Simulation summary

monoclinic Ca2Au2In3Al in Cm, No. 8 by r²SCAN -> states at the Fermi level 0.28 per eV per atom
hexagonal PrVGe3 in P63/mmc, No. 194 by r²SCAN -> states at the Fermi level 0.14 per eV per atom